According to r2SCAN, O on the N site (next to 1 Ga and 3 In) in ordered In0.5Ga0.5N in R3m, no. 160 (site fraction 1/14) has a ΔE_sub of -2.11 eV.
At the r2SCAN level, Zn substituting for Mn in MnAu5Al in P4/mmm (1 in 4) shows a ΔE_sub of 0.40 eV.
At the SOGGA11 level, Pb on the In site in InGa5Sb6 in P1, no. 1 (site fraction 1/4) (remark: doubtful: it includes the strain energy of another functional's geometry) shows a ΔE_sub of 0.85 eV.
At the PET-OMat-S (machine-learned potential) level, Rh on the Co site in TaCoCuAl in F-43m, no. 216 (site fraction 1/8) shows a ΔE_sub of -0.63 eV.
At the PET-MAD-S 1.6 (machine-learned potential) level, In on the Ag site in Ba3Au3Ag2 in P21/m, no. 11 (site fraction 1/8) shows a ΔE_sub of -0.31 eV.
At the PBEsol level, Si on the Sn site in Co4Ga3Sn in R-3m, no. 166 (site fraction 1/4) shows a ΔE_sub of -1.41 eV.
According to PBEsol, W on the Hf site in Hf4ZrN4 in I4/m, no. 87 (site fraction 1/16) has a ΔE_sub of 2.98 eV.
According to r2SCAN-L, Zr substituting for Te in TeO3 in R-3c (1 in 8) (remark: doubtful: it includes the strain energy of another functional's geometry) has a ΔE_sub of -4.47 eV.
According to PET-OMat-S (machine-learned potential), Co on the Ni site in IrRhNi2Al4 in P4/mmm, no. 123 (site fraction 1/8) has a ΔE_sub of 0.10 eV.
According to SOGGA, Au substituting for Si in Co2Si in Pnma (1 in 8) (remark: doubtful: it includes the strain energy of another functional's geometry) has a ΔE_sub of 4.07 eV.
At the HSE06 level, Sn on the Al site in ZrCu4Al in F-43m, no. 216 (site fraction 1/4) shows a ΔE_sub of 0.60 eV.
At the LDA level, Au substituting for Pd in LaPdGa2Al4 in P4/mmm (1 in 4) (remark: doubtful: it includes the strain energy of another functional's geometry) shows a ΔE_sub of 0.81 eV.
According to r2SCAN, Ti on the In site in L12 Ag3In (site fraction 1/8) has a ΔE_sub of 0.72 eV.
At the LDA level, Mn on the Ni site in HfZrNi2Ge4 in P4mm, no. 99 (site fraction 1/8) (remark: doubtful: it includes the strain energy of another functional's geometry) shows a ΔE_sub of 0.62 eV.
According to r2SCAN-L, Zr on the Sr site in SrSb2 in P21/m, no. 11 (site fraction 1/8) (remark: doubtful: it includes the strain energy of another functional's geometry) has a ΔE_sub of 1.87 eV.
According to MACE-MPA-0 (machine-learned potential), O on the N site (site 2 of 3) in ordered In0.4Ga0.6N in I-4m2, no. 119 (site fraction 1/25) has a ΔE_sub of -2.61 eV.